At the rev-vdW-DF2 with HSE06 band edges level, substitutional gold on the hafnium site (Au_Hf) in HfZrO4 (P-1) (ordered structure, atoms exchanged with the bulk elements) (remark: not checked against measurements) shows a formation energy for EF in the middle of the band gap of 11.13 eV and a ground-state defect charge for EF − EV = Eg/2 of -1 e. At the r2SCAN with semicore states level, an In atom (bonded to 6 O at 2.14 to 2.37 Å) in amorphous InGaZnO4 (cooled at 270 K/ps) (defect-free, quenched sample 4) (remark: such values missed their lab check, which had only other elements; a learned potential made the glass) shows an indium-115 quadrupolar coupling C_Q of 262 MHz. At the transition-state theory on RPBE//r2SCAN+rVV10 level, the ligand transfer F* + SiHCl(CH3)2 → Cl* + SiHF(CH3)2, which hands Cl to a top Zr atom (originally bonded to 5 F and 3 O) on F-covered monoclinic ZrO2(-111), 18.0 F atoms/nm² (1.33 nm² surface cell) (remark: r2SCAN+rVV10 missed its lab check on barriers; a lower path may exist; the starting site has a lower form; the surface is metastable, as it has a lower form) shows a log10 of the rate in s⁻¹ at which a free site reacts over the barrier with the gas at 1 Torr, 150 °C of -25.1, a log10 of the rate in s⁻¹ at which a free site reacts over the barrier with the gas at 1 Torr, 250 °C of -20.2 and a log10 of the rate in s⁻¹ at which a free site reacts over the barrier with the gas at 1 Torr, 350 °C of -16.9. According to r2SCAN+rVV10, the reaction GeCl2(g) + Cl* → GeCl3* (insertion in a surface bond) at a surface Si atom on Si(001)-(2×1):Cl (2.36 nm² supercell) has a new Ge-Si bond length in the product of 2.40 Å and a new Ge-Cl bond length in the product of 2.17 Å.